First-principles data

| Formula | Space group | System | Theory | Remark | Result |
|---|---|---|---|---|---|
| 2H-NbSe2 | - | - | MN15-L | - | density of states within about 0.4 eV of the Fermi level 0.713 states/eV per atom |
| Sn2Ta | #153 | Pb incorporated on the Sn sublattice (PbSn), 1 out of 18 | r2SCAN+SOC | - | density of states within about 0.4 eV of the Fermi level 0.396 states/eV per atom |
| Al3Au4La2Si | #115 | - | hybrid DFT (HSE06) | - | density of states within about 0.4 eV of the Fermi level 0.407 states/eV per atom |
| GaPt2Ti3 | #123 | neutral Ga on the Pt site (GaPt), 24-atom host supercell | DFT (r2SCAN) | - | density of states within about 0.4 eV of the Fermi level 0.876 states/eV per atom |
| MnSe | #166 | S incorporated on the Se sublattice (SSe) (site 1 of 2), 1 out of 12 | DFT (r2SCAN) | not the ground state | density of states within about 0.4 eV of the Fermi level 0.435 states/eV per atom; spin polarisation near the Fermi level 15.38 %; net spin moment of the cell 56.32 μB; largest spin moment on one atom 4.299 μB |
| Cu2GaHf2InPd2 | #115 | neutral Hf vacancy defect (VHf) (14-fold site), 32-atom host supercell | DFT (r2SCAN) | - | density of states within about 0.4 eV of the Fermi level 0.406 states/eV per atom |
| Ag10CuPd7 | #8 | middle pair | r2SCAN+SOC | - | density of states within about 0.4 eV of the Fermi level 0.330 states/eV per atom |
| CdO | #225 | - | optB88-vdW | - | density of states within about 0.4 eV of the Fermi level 0.307 states/eV per atom |
| Ba2Cr2O8Sr | #160 | neutral O vacancy defect (VO) (site 4 of 4), 26-atom host supercell | DFT (PBEsol) | - | density of states within about 0.4 eV of the Fermi level 0.386 states/eV per atom; spin polarisation near the Fermi level 95.38 %; net spin moment of the cell 6 μB; largest spin moment on one atom 1.905 μB |
| HfIrRhSn | I-4m2 | - | r2SCAN+SOC | doubtful: the average over energy may be far from the value at the Fermi level itself, and can even change the other way | density of states within about 0.4 eV of the Fermi level 0.347 states/eV per atom |
| Al5Co2 | #194 | Hg incorporated on the Al sublattice (HgAl) (next to 6 Al and 6 Co), 1 out of 20 | DFT (PBEsol) | - | density of states within about 0.4 eV of the Fermi level 0.354 states/eV per atom |
| Ag5Co7Cu2 | #156 | - | optB86b-vdW | - | density of states within about 0.4 eV of the Fermi level 0.789 states/eV per atom; spin polarisation near the Fermi level -58.74 %; largest spin moment on one atom 1.735 μB |
| MoNbS10Ta3 | #8 | - | HISS | doubtful: the average over energy may be far from the value at the Fermi level itself, and can even change the other way | density of states within about 0.4 eV of the Fermi level 0.439 states/eV per atom |
| UWB4 | Cmmm | neutral U-on-W antisite, 24-atom cell | DFT (PBEsol) | - | density of states within about 0.4 eV of the Fermi level 0.820 states/eV per atom; spin polarisation near the Fermi level 4.63 %; largest spin moment on one atom 0.387 μB |
| Ge4SiSn3 | #25 | Sb incorporated on the Sn sublattice (SbSn) (next to 2 Ge and 2 Sn), 1 out of 12 | DFT (r2SCAN) | - | density of states within about 0.4 eV of the Fermi level 0.177 states/eV per atom |
| S2SeY3 | #164 | neutral Y vacancy defect (VY) (next to 3 S and 3 Se), 24-atom host supercell | WC | - | density of states within about 0.4 eV of the Fermi level 0.395 states/eV per atom |